Calculated properties

| crystal | space group | case | theory | remark | result |
|---|---|---|---|---|---|
| initially bare Si(100), with buckled dimers (p(2×2)), then modified (added Cl: 13.5 per nm²) | - | recoil ejection of Cl from the surface, kick along the outward normal to the Cl atom, which has 1 Cl-Si bond to the surface and is outermost, 1.18 nm² cell at 0 K | r²SCAN molecular dynamics | this method missed its lab check on differences between elements' cohesive energies | recoil energy at the ejection threshold 5.60 eV; threshold recoil energy normalized to the frozen-atom removal energy 1.29 |
| Si vacancy near the interface of pseudomorphic Si0.5Ge0.5 on Si(001) | - | 3.4 Å into the Si from interface 1, at a site bonded to 4 Si | HSE06 | one site in one model; this method missed its lab check | effective correlation energy U_eff at charge state +1 0.10 eV |
| C (carbon) | Fd-3m | substitutional Mg dopant (MgC), charge 0, spin 1, about C3v symmetry | PBEsol on HSE06 geometries | such values missed their lab check; not a gapped ground state in this method; not corrected for spin contamination | axial ZFS DSS from the spin-spin interaction alone 1003 MHz; magnitude of the spin-spin contribution to the fine-structure parameter E 0.00 MHz |
| Cu5Sn2S7 | C2 | r2SCAN structure, axes b < c < a | LAK + Boltzmann transport with a constant mean free path | not checked against measurements | transverse Lorentz-force magnetoresistance Δρ/ρ (mean over three axes, B × MFP = 100 T nm) 1.5 %; transverse Lorentz-force magnetoresistance Δρ/ρ (mean over three axes, B × MFP = 1000 T nm) 37 %; longitudinal orbital magnetoresistance Δρ/ρ at Bℓ = 100 T nm, averaged over three axes 0.90 %; longitudinal orbital magnetoresistance Δρ/ρ at Bℓ = 1000 T nm, averaged over three axes 22 % |
| atomic O adsorbed on bare Rh(111) | - | coverage 1.01 per nm² | vdW-DF2 | - | shortest adsorbate–surface O–Rh distance 2.02 Å |
| bare W(110) | - | surface W atom (bonded to 10 W, and to 3 C of the adsorbate; 0.1 Å above the adsorbate-free surface's top heavy atom) beside reacted PhSH (split into C6H5S (on W) and H (on W)), coverage 0.88 per nm² | RPBE ΔSCF on r²SCAN+rVV10 geometries | its lab check passed, but had no case like this; other products may be lower | W 4f7/2 core-level binding energy relative to EF (calibrated against one experimental peak) 31.27 eV; W 4f7/2 core-level shift with respect to the substrate line -0.12 eV |
| Dy2O3 (dysprosium oxide) | Ia-3 | W at an interstitial site (W_i), with the pure elements as reservoirs | HSE06 | a lower state may be missing; a hybrid suits this metal reservoir poorly; the guest's 4f shell is frozen; not checked against measurements | ΔHf (EF = E_VBM + Eg/2) 4.27 eV; favoured charge state with the Fermi energy at the middle of the band gap 3 e; charge-state +5 formation energy (EF at the VB maximum) -7.68 eV; charge-state +4 formation energy (EF at the VB maximum) -5.87 eV; charge-state +3 formation energy (EF at the VB maximum) -3.94 eV; charge-state +2 formation energy (EF at the VB maximum) -0.80 eV |
| the reaction CCCC* → CCC* + C* on Co/Si-terminated CoSi(100) | - | - | harmonic transition-state theory on RPBE//rev-vdW-DF2 | the surface itself rearranges | log10(k1/s⁻¹), forward step, T = 200 °C -1.1; log10(k1/s⁻¹), forward step, T = 300 °C 1.2; log10(k1/s⁻¹), forward step, T = 400 °C 2.8; base-10 logarithm of the per-site reverse rate constant in s⁻¹ at 300 °C and unit coverages 9.3 |